Calculated properties

formula, symmetry, case, theory, remark, result
GaN–Ga0.875In0.125N heterointerface grown on GaN(0001), -, -, HSE06 with spin–orbit coupling, this method failed a lab check: barrier for holes, band offset VBM(GaN) − VBM(In0.125Ga0.875N) -0.154 eV
Ti3CoIr2GaAl2, Amm2, 193Ir Mössbauer spectrum, DFT (r2SCAN), -, quadrupole splitting ΔEQ of Ir 3.36 mm/s; iridium electric field gradient (Vzz) 21.7 ×10²¹ V/m²; iridium electric field gradient (EFG) asymmetry parameter 0.19
BaSi6ON8, Imm2, "lanthanum-for-barium substitution, in the growth that favours it most", r2SCAN with HSE06 band edges, further charges may be stable, formation energy with the Fermi level at midgap 0.83 eV
AlMoV, P3m1, -, DFT (r2SCAN), -, energy above the ground-state hull 45 meV/atom
V3Ga2MgO8, C2, -, DFT (r2SCAN), -, magnetic moment per atom 0.0 μ_B/atom
HgBiCsBr6, P312, -, r2SCAN+rVV10, -, mercury electric field gradient (Vzz) -1.19 ×10²¹ V/m²; mercury electric field gradient (EFG) asymmetry parameter 0.00; magnitude of the Hg quadrupole coupling constant 11.1 MHz; highest NQR transition frequency for Hg 5.56 MHz
1L Bi2Se3 in contact with TiSe2, -, -, r2SCAN+rVV10 with HSE06 band edges, "this method failed a lab check: a barrier's change between two contacts, against spectra", n-type barrier height -0.106 eV
"lanthanum-aluminum-oxygen glass (20 at.% La, 20 at.% Al and 60 at.% O)", -, "gold at an interstitial site, mean over sites", hybrid DFT (HSE06), this method missed its lab check; a learned potential made the glass; often inside a band, "vertical transition level (+1 → +2) relative to the valence band maximum -0.31 eV; EC − Et, vertical transition +1 → +2 5.56 eV"
InAuSr2, P4/mmm, -, DFT (r2SCAN), -, magnitude of the Au quadrupole coupling constant 54.3 MHz; highest NQR transition frequency for Au 27.2 MHz
Lu2C3N6, R-3c, at 300 K, DFT (r2SCAN), -, ω at 50% κph accumulation 45 cm-1; ω at 90% κph accumulation 139 cm-1
Hf2InC MAX phase, P63/mmc, holes, r2SCAN with spin–orbit coupling, "The undoped crystal's own electrons and holes change the coefficient by 10 μV/K or more up to 10²¹ per cm³ at 300 K, up to 10²¹ at 600 K and up to 10²¹ at 900 K, and the second set's often at heavier doping and lower temperature too. Those values hang on the overlap, and on giving electrons and holes the same relaxation time. r2SCAN can close a real gap", maximum PF/τ at 300 K 0.081 ×10¹⁰ W/(m K² s)
FeMn3As4, P2/m, -, r2SCAN with spin–orbit coupling, -, anisotropy constant K 0.23 MJ/m³; magnetocrystalline anisotropy energy 0.049 meV per magnetic atom; anisotropy field Ba 0.51 T; magnetic hardness parameter κ 0.47; upper limit of the energy product 259 kJ/m³
Sc4IrZnGa2, R-3m, 193Ir Mössbauer spectrum, DFT (r2SCAN), -, quadrupole splitting ΔEQ of Ir 1.23 mm/s; iridium electric field gradient (Vzz) 7.95 ×10²¹ V/m²; iridium electric field gradient (EFG) asymmetry parameter 0.00
Ru2Li6O7, P-1, -, r2SCAN with spin–orbit coupling, -, orbital magnetic moment of ruthenium with spins along [1 0.43 0.18] 0.017 Bohr magnetons; orbital magnetic moment of ruthenium with spins along [−0.63 1 0.18] 0.038 Bohr magnetons
Ir2Rh3Ni4, C2/m, -, r2SCAN with spin–orbit coupling, -, orbital magnetic moment of iridium with spins along [0.07 0 1] 0.018 Bohr magnetons; m_orb(Ir) for M ∥ b 0.043 Bohr magnetons
Pd on H-terminated diamond(001), -, -, DFT (r2SCAN), -, interface energy 1.65 J m-2
Zr2IrPt, Amm2, 193Ir Mössbauer spectrum, DFT (r2SCAN), -, quadrupole splitting ΔEQ of Ir 3.45 mm/s; iridium electric field gradient (Vzz) 21.9 ×10²¹ V/m²; iridium electric field gradient (EFG) asymmetry parameter 0.33
Ge/a-Sc0.9Al0.1O1.5 interface, -, -, DFT (r2SCAN), a learned potential made the glass; this method failed its lab check, density ρ of the insulating film 3.614 g/cm^3; ion-clamped dielectric constant of the insulator 4.056
NaLiCoCl4, C2, -, r2SCAN+U+rVV10, -, magnetic moment per atom 0.0 μ_B/atom
Si, -, complex formed by tin on a lattice site and indium on a lattice site, DFT (r2SCAN), -, E_bind for In(Si)′ + Sn(Si)^{×} ⇌ (In(Si)-Sn(Si))′ (> 0 is attractive) -0.12 eV
CuPtPdNi, I-4m2, -, r2SCAN with spin–orbit coupling, -, anisotropy constant K -2.86 MJ/m³; magnetocrystalline anisotropy energy -0.94 meV per magnetic atom
RuFeO4, I4_1md, -, r2SCAN+U, -, "298 K rms displacement ⟨u_c²⟩^(1/2) of iron atoms 0.059 angstrom; root mean square atomic displacement (Fe, ⊥ c, 298 K) 0.071 angstrom; 298 K rms displacement ⟨u_c²⟩^(1/2) of ruthenium atoms 0.049 angstrom; root mean square atomic displacement (Ru, ⊥ c, 298 K) 0.055 angstrom; 298 K rms displacement ⟨u_c²⟩^(1/2) of oxygen atoms 0.065 angstrom; root mean square atomic displacement (O, ⊥ c, 298 K) 0.076 angstrom"
TaO2, I4_1/a, -, r2SCAN with spin–orbit coupling, "The undoped crystal's own electrons and holes change the coefficient by 10 μV/K or more up to 10¹⁹ per cm³ at 600 K and up to 10²⁰ at 900 K, and the second set's often at heavier doping and lower temperature too. Those values, of which some even have their sign reversed, hang on the gap, and on giving electrons and holes the same relaxation time. r2SCAN usually makes a gap too narrow. HSE06 gives these bands a gap of 1.32 eV; The holes are so heavy that they may hop rather than move in bands, which the calculation assumes", intrinsic Saa(300 K) -784 μV/K; Seebeck tensor component Scc at 900 K without doping -87 μV/K
Ca2Pd3AuAs4, P-4m2, -, DFT (r2SCAN), -, gold electric field gradient (Vzz) -0.86 ×10²¹ V/m²; gold electric field gradient (EFG) asymmetry parameter 0.00